Simulation summary

When gaseous Ge(OMe)4 (name: tetramethoxygermane) is calculated with binary-encounter-Bethe (BEB) theory on Hartree-Fock orbitals with an ωB97M-V threshold (remark: this method missed its lab check), the maximum total ionisation cross section by electron impact is 19.7 Å².
We ran r2SCAN-D4/SMD//B3LYP-D4 on the aqueous cleavage of the Si-Si bond of SiF-Si at a corner of a ten-atom cage cut from silicon and capped with H, as on a (111) face (a cluster model of silicon) by water (helped by H3PO4) (3 further explicit waters, etchant at 1 mol/L, associative path) (remark: this method missed its lab check) and found that its ΔG‡ at 25 °C (maximum rise in G from the reactants or any prior minimum) is 104.6 kJ/mol and its log10 of the pseudo-first-order Eyring rate constant per bond in s⁻¹ at 25 °C and 1 mol/L etchant is -5.5.
When the band of the wag of NH2 bonded to Hf and Si (the lower in wavenumber of 2 such; one mode per cell) at the reacting site before the step N-HfCl(NH2)2* + NH3 → N-Hf(NH2)3* + HCl (earlier: HfCl4 binds at N-H and loses Cl as HCl, then NH3 replaces the grafted group's Cl with NH2, releasing HCl (twice)) on β-Si3N4(0001) functionalized with NH2 at 6.0/nm² and NH at 6.0/nm² (computational cell 1.5 nm² in area) is calculated with PBEsol (remark: not checked against measurements), the IR band intensity per simulation cell (electric field along the surface normal) is 5.5 km/mol.
We ran r2SCAN on HSE06 geometries on substitutional indium on the gallium site adjacent to substitutional manganese on the gallium site in wurtzite gallium(III) nitride in P63mc, no. 186 (charge 0, spin 2, about Cs symmetry, nucleus: Ga with 4 N at 1.92 to 1.96 Å, 3.22 Å from the atom with the most spin, mean of 2 alike) (remark: the isotropic part lacks core polarization; in a test radical the isotropic part was over 25% off the all-electron value) and found that its ⁶⁹Ga isotropic hyperfine coupling is 17.7 MHz and its Ga-69 dipolar hyperfine constant A_dip (A∥ = A_iso + 2A_dip) is 1.07 MHz.
We ran DD-r2SCAN on interstitial cobalt diffusion in cubic boron arsenide in F-43m, no. 216 (path: the lowest for long-range travel, charge 0) (remark: not checked against measurements) and found that its diffusion barrier is 1.40 eV, its migration volume ΔV_m = ∂E_m/∂P is 4.0 Å^3, its rate of change of the diffusion barrier with equibiaxial tensile strain in the (001) plane, lowest value over orientations is -68 meV/%, its highest slope of migration energy vs. tensile biaxial strain in the (001) plane among hop orientations is -50 meV/%, its minimum strain derivative of the migration barrier over orientations, uniaxial stress along [110] (tensile strain positive) is -59 meV/% and its highest change in migration barrier per unit tensile strain over all orientations, uniaxial stress along [110] is 9 meV/%.
When the gas-phase dissociation HfCl2(NH3)⁻ (in loosely held pieces) → HfCl2⁻ + NH3 is calculated with ωB97M-V//ωB97X-D3(BJ) (remark: not checked against measurements), the dissociation energy D_0 is 0.19 eV.
When Bi substituting for Ru in amorphous Ru50Ta50 (sample mean, one value per site) is calculated with PBEsol on r2SCAN geometries (remark: not checked against measurements; a learned potential made the glass; only 2 sites gave a value), the E_f of the substitutional defect relative to bulk Bi and bulk Ru is 1.91 eV.
We ran r2SCAN with HSE06 band edges on substitutional iridium on the titanium site in tausonite (STO) (optimal growth conditions for doping, Ir at -0.79 eV and Ti at -8.76 eV on a chemical-potential scale where the pure elements are 0) (remark: not checked against measurements) and found that its formation energy at the VBM for charge state +2 is -3.40 eV, its formation energy at the VBM for charge state +1 is -1.78 eV, its formation energy at the VBM for charge state 0 is 0.01 eV, its formation energy at the VBM for charge state -1 is 1.90 eV and its E_form (E_F at midgap) is -0.11 eV.
We ran r²SCAN on an O atom (bonded to 2 In and 2 Zn; 3.81 Å from the defect) at interstitial H (charge +1; as a hydroxyl; nearest metals Zn at 2.4 Å, Zn at 2.5 Å, Zn at 2.5 Å, In at 2.6 Å and Zn at 2.6 Å) in amorphous In-Zn oxide (In:Zn = 1:2) (remark: such values missed their lab check; a learned potential made the glass) and found that its oxygen-17 quadrupolar coupling C_Q is 1.83 MHz and its η (EFG) is 0.68.
We ran r2SCAN+rVV10 on polar orthorhombic (Pca21) ZrO2 with Ge on 6.25% of the cation sites and Sn on 6.25% of the cation sites (stress-free, one quasi-random Zr28Ge2Sn2O64 cell) and found that its ρ is 6.053 g cm⁻³ and its effective phonon frequency of the polar modes is 271 cm⁻¹.
We ran HSE06 on a substitutional chlorine dopant in carbon in Fd-3m, no. 227 (overall spin moment 1 μB when the defect charge is +2, 2 μB when it is +1) (remark: the spin is unsure) and found that its E(2+/+) - E_VBM is 1.21 eV and its E_CBM - E(2+/+) is 4.08 eV.
When the V-on-Si substitutional center near the interface of SiO2 with the polar basal planes of 4H-SiC (1.3 Å into the 4H-SiC from interface 2, the C face, (000-1), of 4H-SiC against SiO2, at a site bonded to 4 C, Fermi level at the VBM of 4H-SiC, against bcc V and Si) is calculated with r²SCAN (remark: one site in one model; not checked against measurements), the ΔH_f (q = +1) is 1.22 eV, the ΔH_f (q = 0) is 2.07 eV and the ΔH_f (q = -1) is 4.04 eV.